Simulation summary

second transition state for Mo–O bond cleavage in MoO2(OH)-OMoO2OH (MoO3 cluster model) by HCl in aqueous solution, 3 further explicit waters, etchant at 1 mol/L, its parts already together, a path on which the metal first binds the new group; at this point: Mo-O breaks and H transfer
functional: ωB97M-V/SMD//B3LYP-D4
Wiberg bond order between the central Mo and the leaving O: 0.08
IAO charge on the central Mo atom: 1.79 e
IAO charge on the leaving O: -0.63 e